At the LAK level, ZnMn2Hf2 (No. 71) shows a density of states within about 0.2 eV of the Fermi level of 1.016 states/eV per atom.
At the GGA-PBEsol level, Fe3Pd5 (P4/mmm) (-1.6% uniaxial strain along [100]) shows a density of states within about 0.2 eV of the Fermi level of 0.689 states/eV per atom, a spin polarisation near the Fermi level of -51.10 %, a largest spin moment on one atom of 2.986 μB, an energy relative to the unstrained cell of 2.617 meV/atom and a uniaxial stress, positive in tension of -4.059 GPa.
At the rMS-RPBEl level, PtAuBi2 (P-3m1) shows a density of states within about 0.2 eV of the Fermi level of 0.453 states/eV per atom and a mean Fermi velocity of 6.526 10⁵ m/s.
According to r²SCAN, Li5NiTi2 (No. 139) (in the Ti2NiZn5 lattice) has a density of states within about 0.2 eV of the Fermi level of 0.934 states/eV per atom.